Q: What does transition-state theory on r2SCAN+rVV10 give for one CO molecule in amorphous TiSi2O6 (at one cell's bottleneck, in a ring of 3 Ti, 4 Si and 7 O atoms, centred 2.13 Å from the nearest atom of the undisturbed glass, closest contact C to O 2.46 Å) (remark: not checked against measurements; a learned potential made the glass; uncertain by an order of magnitude or more; a real film may be far more permeable)?
A: The log₁₀[P/(mol m⁻¹ s⁻¹ Pa⁻¹)] (that cell, dilute gas, 25 °C) is -34.4, the log₁₀[P/(mol m⁻¹ s⁻¹ Pa⁻¹)] (that cell, dilute gas, 200 °C) is -27.4, the log₁₀[P/(mol m⁻¹ s⁻¹ Pa⁻¹)] (that cell, dilute gas, 400 °C) is -23.8 and the log₁₀[P/(mol m⁻¹ s⁻¹ Pa⁻¹)] (that cell, dilute gas, 900 °C) is -20.0.